Calculated properties

compound & case & method & remark & integrated IR absorption intensity per cell, summed over both in-plane polarisations [km/mol] \\
\hline
α-cristobalite SiO2(101) with 4.9 single silanols per nm² & band of the bend of OH bonded to Si (mixed with the motion of the slab's own bonds; the lower in wavenumber of 2 such; one mode per cell) at the reacting site after the step O-HfBr3* + NH3 → O-HfBr2(NH2)* + HBr (earlier: HfBr4 binds at O-H and loses Br as HBr), 1.6 nm² cell & DFT-PBEsol & not checked against measurements; another conformer than in r2SCAN+rVV10; the product may have lower forms; less sure, as it couples to atoms that were held; rough, from few k-points & 6.1 \\